Simulation summary

When SnZr₃N₂ (P6₃/mmc) is calculated with r2SCAN (remark: metallic, and in good metals electrons carry most of the heat), the bulk modulus divided by modulus of rigidity is 1.71, the longitudinal speed of sound is 6.49 km/s, the transverse sound velocity is 3.72 km/s, the average sound velocity is 4.13 km/s, the Debye temperature is 494 K and the κ_min is 1.2 W/(m K). When VMoSe2S2 (P-6m2) is calculated with r2SCAN+rVV10 (remark: metallic, and in good metals electrons carry most of the heat), the bulk modulus divided by modulus of rigidity is 1.52, the longitudinal speed of sound is 4.11 km/s, the transverse sound velocity is 2.43 km/s, the average sound velocity is 2.69 km/s, the Debye temperature is 300 K and the κ_min is 0.70 W/(m K). We ran r2SCAN+rVV10 on CuRbBr₃ (I4/mmm) and found that its bulk modulus divided by modulus of rigidity is 2.77, its longitudinal speed of sound is 2.58 km/s, its transverse sound velocity is 1.27 km/s, its average sound velocity is 1.43 km/s, its Debye temperature is 140 K and its κ_min is 0.31 W/(m K). We ran r2SCAN on NdAsO4 (I41/a) and found that its bulk modulus divided by modulus of rigidity is 2.32, its longitudinal speed of sound is 6.17 km/s, its transverse sound velocity is 3.23 km/s, its average sound velocity is 3.61 km/s, its Debye temperature is 461 K and its κ_min is 1.3 W/(m K). When V4Pd (Fmmm) is calculated with r2SCAN (remark: metallic, and in good metals electrons carry most of the heat), the bulk modulus divided by modulus of rigidity is 4.02, the longitudinal speed of sound is 5.91 km/s, the transverse sound velocity is 2.55 km/s, the average sound velocity is 2.88 km/s, the Debye temperature is 360 K and the κ_min is 1.1 W/(m K). We ran r2SCAN on Rh₂Sc₅ (C2/c) (remark: metallic, and in good metals electrons carry most of the heat) and found that its bulk modulus divided by modulus of rigidity is 3.80, its longitudinal speed of sound is 4.80 km/s, its transverse sound velocity is 2.12 km/s, its average sound velocity is 2.39 km/s, its Debye temperature is 257 K and its κ_min is 0.66 W/(m K). When InO2H (Pnnm) is calculated with r2SCAN, the bulk modulus divided by modulus of rigidity is 2.35, the longitudinal speed of sound is 6.63 km/s, the transverse sound velocity is 3.45 km/s, the average sound velocity is 3.86 km/s, the Debye temperature is 538 K and the κ_min is 1.6 W/(m K). When BiPd₅ (C2/m) is calculated with r2SCAN (remark: metallic, and in good metals electrons carry most of the heat), the bulk modulus divided by modulus of rigidity is 4.49, the longitudinal speed of sound is 4.01 km/s, the transverse sound velocity is 1.66 km/s, the average sound velocity is 1.88 km/s, the Debye temperature is 221 K and the κ_min is 0.63 W/(m K). When Ag3Mn3TiS8 (R-3m) is calculated with r2SCAN (remark: metallic, and in good metals electrons carry most of the heat), the bulk modulus divided by modulus of rigidity is 5.00, the longitudinal speed of sound is 4.38 km/s, the transverse sound velocity is 1.74 km/s, the average sound velocity is 1.97 km/s, the Debye temperature is 222 K and the κ_min is 0.63 W/(m K). When AgCuZr₆ (I4/mmm) is calculated with r2SCAN (remark: metallic, and in good metals electrons carry most of the heat), the bulk modulus divided by modulus of rigidity is 2.31, the longitudinal speed of sound is 4.82 km/s, the transverse sound velocity is 2.53 km/s, the average sound velocity is 2.83 km/s, the Debye temperature is 305 K and the κ_min is 0.72 W/(m K). We ran r2SCAN on BiAuPd (Cmcm) (remark: metallic, and in good metals electrons carry most of the heat) and found that its bulk modulus divided by modulus of rigidity is 5.46, its longitudinal speed of sound is 2.99 km/s, its transverse sound velocity is 1.15 km/s, its average sound velocity is 1.30 km/s, its Debye temperature is 141 K and its κ_min is 0.39 W/(m K). When Y2Ni2Al3 (C2/m) is calculated with r2SCAN (remark: metallic, and in good metals electrons carry most of the heat), the bulk modulus divided by modulus of rigidity is 1.82, the longitudinal speed of sound is 5.84 km/s, the transverse sound velocity is 3.29 km/s, the average sound velocity is 3.66 km/s, the Debye temperature is 416 K and the κ_min is 1.0 W/(m K). We ran r2SCAN+rVV10 on Hf₂Ba₃Se₇ (I4/mmm) and found that its bulk modulus divided by modulus of rigidity is 2.01, its longitudinal speed of sound is 3.97 km/s, its transverse sound velocity is 2.17 km/s, its average sound velocity is 2.42 km/s, its Debye temperature is 233 K and its κ_min is 0.48 W/(m K). We ran r2SCAN on Cr₄FeCuSe₈ (F4̄3m) and found that its bulk modulus divided by modulus of rigidity is 2.20, its longitudinal speed of sound is 4.74 km/s, its transverse sound velocity is 2.52 km/s, its average sound velocity is 2.82 km/s, its Debye temperature is 307 K and its κ_min is 0.73 W/(m K). When RhCo₃La₂As₄ (P4̄m2) is calculated with r2SCAN (remark: metallic, and in good metals electrons carry most of the heat), the bulk modulus divided by modulus of rigidity is 1.92, the longitudinal speed of sound is 5.16 km/s, the transverse sound velocity is 2.86 km/s, the average sound velocity is 3.19 km/s, the Debye temperature is 368 K and the κ_min is 0.91 W/(m K). We ran r2SCAN on Fe₆V₇ (R3̄m) (remark: metallic, and in good metals electrons carry most of the heat) and found that its bulk modulus divided by modulus of rigidity is 1.89, its longitudinal speed of sound is 6.58 km/s, its transverse sound velocity is 3.66 km/s, its average sound velocity is 4.08 km/s, its Debye temperature is 526 K and its κ_min is 1.5 W/(m K). We ran r2SCAN+U on Rb2KMn2F7 (I4/mmm) and found that its bulk modulus divided by modulus of rigidity is 2.26, its longitudinal speed of sound is 4.65 km/s, its transverse sound velocity is 2.45 km/s, its average sound velocity is 2.74 km/s, its Debye temperature is 321 K and its κ_min is 0.82 W/(m K). When YScPt4Si2 (Amm2) is calculated with r2SCAN (remark: metallic, and in good metals electrons carry most of the heat), the bulk modulus divided by modulus of rigidity is 2.38, the longitudinal speed of sound is 4.77 km/s, the transverse sound velocity is 2.48 km/s, the average sound velocity is 2.77 km/s, the Debye temperature is 324 K and the κ_min is 0.83 W/(m K). When Chevrel phase Mo₆HoS₈ is calculated with r2SCAN (remark: metallic, and in good metals electrons carry most of the heat), the bulk modulus divided by modulus of rigidity is 2.05, the longitudinal speed of sound is 5.13 km/s, the transverse sound velocity is 2.79 km/s, the average sound velocity is 3.11 km/s, the Debye temperature is 353 K and the κ_min is 0.86 W/(m K). When IrAgS₂ (R3̄m) is calculated with r2SCAN, the bulk modulus divided by modulus of rigidity is 3.75, the longitudinal speed of sound is 4.37 km/s, the transverse sound velocity is 1.94 km/s, the average sound velocity is 2.19 km/s, the Debye temperature is 242 K and the κ_min is 0.63 W/(m K). We ran r2SCAN+rVV10 on C7H4N3OTl (P-1) and found that its bulk modulus divided by modulus of rigidity is 2.85, its longitudinal speed of sound is 2.78 km/s, its transverse sound velocity is 1.36 km/s, its average sound velocity is 1.53 km/s, its Debye temperature is 201 K and its κ_min is 0.60 W/(m K). We ran r2SCAN on Au₆Ag₂Pd₃ (C2/m) (remark: metallic, and in good metals electrons carry most of the heat) and found that its bulk modulus divided by modulus of rigidity is 3.93, its longitudinal speed of sound is 3.63 km/s, its transverse sound velocity is 1.58 km/s, its average sound velocity is 1.79 km/s, its Debye temperature is 208 K and its κ_min is 0.58 W/(m K). When Zr₃Y (Cmcm) is calculated with r2SCAN (remark: metallic, and in good metals electrons carry most of the heat), the bulk modulus divided by modulus of rigidity is 1.82, the longitudinal speed of sound is 4.76 km/s, the transverse sound velocity is 2.68 km/s, the average sound velocity is 2.98 km/s, the Debye temperature is 303 K and the κ_min is 0.65 W/(m K). We ran r2SCAN+U on FeVP₂O₈ (P1) and found that its bulk modulus divided by modulus of rigidity is 4.98, its longitudinal speed of sound is 7.37 km/s, its transverse sound velocity is 2.93 km/s, its average sound velocity is 3.32 km/s, its Debye temperature is 432 K and its κ_min is 1.4 W/(m K). We ran r2SCAN on V₄TiZr (I4̄m2) (remark: metallic, and in good metals electrons carry most of the heat) and found that its bulk modulus divided by modulus of rigidity is 8.65, its longitudinal speed of sound is 4.68 km/s, its transverse sound velocity is 1.48 km/s, its average sound velocity is 1.69 km/s, its Debye temperature is 199 K and its κ_min is 0.67 W/(m K). We ran r2SCAN+rVV10 on Pr(NH₂SO₃)₃·2H₂O (P1̄) and found that its bulk modulus divided by modulus of rigidity is 1.78, its longitudinal speed of sound is 4.26 km/s, its transverse sound velocity is 2.42 km/s, its average sound velocity is 2.69 km/s, its Debye temperature is 370 K and its κ_min is 1.1 W/(m K). When CrSi2-type NbGe₂ is calculated with r2SCAN (remark: metallic, and in good metals electrons carry most of the heat), the bulk modulus divided by modulus of rigidity is 1.33, the longitudinal speed of sound is 6.16 km/s, the transverse sound velocity is 3.77 km/s, the average sound velocity is 4.16 km/s, the Debye temperature is 490 K and the κ_min is 1.2 W/(m K). When Al₂SrSe₂S₂ (Cccm) is calculated with r2SCAN+rVV10, the bulk modulus divided by modulus of rigidity is 1.61, the longitudinal speed of sound is 4.59 km/s, the transverse sound velocity is 2.67 km/s, the average sound velocity is 2.97 km/s, the Debye temperature is 302 K and the κ_min is 0.65 W/(m K). When ZnNi₂Ti₃ (P4/mmm) is calculated with r2SCAN (remark: metallic, and in good metals electrons carry most of the heat), the bulk modulus divided by modulus of rigidity is 2.83, the longitudinal speed of sound is 5.74 km/s, the transverse sound velocity is 2.82 km/s, the average sound velocity is 3.16 km/s, the Debye temperature is 389 K and the κ_min is 1.1 W/(m K). We ran r2SCAN+rVV10 on BiIn₂P (I4̄2d) and found that its bulk modulus divided by modulus of rigidity is 2.14, its longitudinal speed of sound is 3.64 km/s, its transverse sound velocity is 1.95 km/s, its average sound velocity is 2.18 km/s, its Debye temperature is 206 K and its κ_min is 0.43 W/(m K). When SnAgTi₆ (P6̄m2) is calculated with r2SCAN (remark: metallic, and in good metals electrons carry most of the heat), the bulk modulus divided by modulus of rigidity is 2.78, the longitudinal speed of sound is 5.21 km/s, the transverse sound velocity is 2.57 km/s, the average sound velocity is 2.88 km/s, the Debye temperature is 329 K and the κ_min is 0.85 W/(m K). When Mo₄Sc (I4/m) is calculated with r2SCAN (remark: metallic, and in good metals electrons carry most of the heat), the bulk modulus divided by modulus of rigidity is 2.69, the longitudinal speed of sound is 5.83 km/s, the transverse sound velocity is 2.90 km/s, the average sound velocity is 3.26 km/s, the Debye temperature is 382 K and the κ_min is 1.0 W/(m K).